trigonal Sc2Ge2Te5 (P-3m1, No. 164), (0001) in-plane biaxial strain of +2.4%; hybrid DFT (HSE06); computed smallest direct gap: 1.020 eV
rhombohedral MoSTe (R3m, No. 160), +2% [1-100] uniaxial strain, lateral dimensions fixed; r²SCAN+D3(BJ); computed smallest direct gap: 1.401 eV
orthorhombic Sr2HfPbO6 (strontium hafnium lead oxide) (Pmm2, No. 25); PBE0; computed smallest direct gap: 3.350 eV
monoclinic GaAl3P2As2 (Pm, No. 6), (001)-plane biaxial strain: +2%, cell clamped out of plane; hybrid DFT (HSE06); computed smallest direct gap: 2.238 eV
YSc2GaN4 (P4/mmm); r²SCAN0; computed smallest direct gap: 2.370 eV
SnSiO4 (C2), at 4.5 GPa; PBE0@PBE; computed smallest direct gap: 5.317 eV
cubic perovskite caesium calcium fluoride, (001) in-plane biaxial strain of +3%; GW (G0W0 from PBE); computed smallest direct gap: 9.945 eV
monoclinic InSc3O6 (indium scandium oxide) (Cm, No. 8); LAK; computed smallest direct gap: 4.384 eV